| Compound | Space group | Method | Result |
|---|---|---|---|
| ScCuSn | P63mc | DFT-r2SCAN | field gradient Vzz (Sc) -0.85 ×10²¹ V/m²; field gradient's asymmetry (Sc) 0.00; quadrupole coupling size (Sc) 4.50 MHz; highest NQR line (Sc) 0.964 MHz; field gradient Vzz (Cu) -0.35 ×10²¹ V/m²; field gradient's asymmetry (Cu) 0.00 |
| Al15Er4Y | R-3m | DFT-r2SCAN | field gradient Vzz (Y) 3.81 ×10²¹ V/m²; field gradient's asymmetry (Y) 0.00 |
| Cl6Cs2PbYb | Fm-3m | r2SCAN+rVV10 | field gradient Vzz (Cs) 0.00 ×10²¹ V/m²; field gradient Vzz (Pb) 0.00 ×10²¹ V/m²; field gradient Vzz (Yb) 0.00 ×10²¹ V/m²; field gradient Vzz (Cl) 5.06 ×10²¹ V/m²; field gradient's asymmetry (Cl) 0.00; quadrupole coupling size (Cl) 10.0 MHz |
| MnSb2Y6 | P-62m | r2SCAN+rVV10 | field gradient Vzz (Mn) 0.45 ×10²¹ V/m²; field gradient's asymmetry (Mn) 0.00; quadrupole coupling size (Mn) 3.60 MHz; highest NQR line (Mn) 1.08 MHz; field gradient Vzz (Sb) 0.97 ×10²¹ V/m²; field gradient's asymmetry (Sb) 0.00 |
| B2CuO16S4 | P-1 | DFT-r2SCAN | field gradient Vzz (Cu) -18.7 ×10²¹ V/m²; field gradient's asymmetry (Cu) 0.23; quadrupole coupling size (Cu) 99.3 MHz; highest NQR line (Cu) 50.1 MHz; field gradient Vzz (B) 0.29 ×10²¹ V/m²; field gradient's asymmetry (B) 0.18 |
| In2Te8Zn5 | I-4m2 | r2SCAN+rVV10 | field gradient Vzz (In) -6.97 ×10²¹ V/m²; field gradient's asymmetry (In) 0.74; quadrupole coupling size (In) 130 MHz; highest NQR line (In) 20.7 MHz |
| NaMoF4 | P21/c | r2SCAN+U | field gradient Vzz (Na) -0.70 ×10²¹ V/m²; field gradient's asymmetry (Na) 0.30; quadrupole coupling size (Na) 1.77 MHz; highest NQR line (Na) 0.898 MHz; field gradient Vzz (Mo) 5.20 ×10²¹ V/m²; field gradient's asymmetry (Mo) 0.17 |
| InNiPr | P-62m | DFT-r2SCAN | field gradient Vzz (In) 1.67 ×10²¹ V/m²; field gradient's asymmetry (In) 0.82; quadrupole coupling size (In) 31.2 MHz; highest NQR line (In) 4.90 MHz |
| CoO8RbSe2 | P-1 | r2SCAN+U | field gradient Vzz (Rb) 4.63 ×10²¹ V/m²; field gradient's asymmetry (Rb) 0.00; quadrupole coupling size (Rb) 15.0 MHz; highest NQR line (Rb) 7.48 MHz; field gradient Vzz (Co) 21.4 ×10²¹ V/m²; field gradient's asymmetry (Co) 0.05 |
| Ge2O12STa2 | Cc | DFT-r2SCAN | field gradient Vzz (S) -2.04 ×10²¹ V/m²; field gradient's asymmetry (S) 0.57; quadrupole coupling size (S) 3.43 MHz; highest NQR line (S) 1.81 MHz |
| CuNi2Pt | I-4m2 | DFT-r2SCAN | field gradient Vzz (Cu) -0.49 ×10²¹ V/m²; field gradient's asymmetry (Cu) 0.00; quadrupole coupling size (Cu) 2.60 MHz; highest NQR line (Cu) 1.30 MHz |
| Ca2SeTe | P4/mmm | r2SCAN+rVV10 | field gradient Vzz (Te) 0.12 ×10²¹ V/m²; field gradient's asymmetry (Te) 0.00; field gradient Vzz (Se) -0.041 ×10²¹ V/m²; field gradient's asymmetry (Se) 0.00 |
| GaMg14Sb | Amm2 | DFT-r2SCAN | field gradient Vzz (Ga) 7.40 ×10²¹ V/m²; field gradient's asymmetry (Ga) 0.06; quadrupole coupling size (Ga) 30.6 MHz; highest NQR line (Ga) 15.3 MHz; field gradient Vzz (Sb) -4.17 ×10²¹ V/m²; field gradient's asymmetry (Sb) 0.49 |
| AlAu2Sc3 | P4/mmm | DFT-r2SCAN | field gradient Vzz (Al) -0.34 ×10²¹ V/m²; field gradient's asymmetry (Al) 0.00; quadrupole coupling size (Al) 1.19 MHz; highest NQR line (Al) 0.358 MHz |
| AlAu6La | P4/mmm | DFT-r2SCAN | field gradient Vzz (La) 6.54 ×10²¹ V/m²; field gradient's asymmetry (La) 0.00; quadrupole coupling size (La) 32.6 MHz; highest NQR line (La) 6.98 MHz; field gradient Vzz (Al) 0.14 ×10²¹ V/m²; field gradient's asymmetry (Al) 0.00 |
| BiS4Sc6 | Cmcm | DFT-r2SCAN | field gradient Vzz (Bi) -27.1 ×10²¹ V/m²; field gradient's asymmetry (Bi) 0.61; quadrupole coupling size (Bi) 276 MHz; highest NQR line (Bi) 44.7 MHz |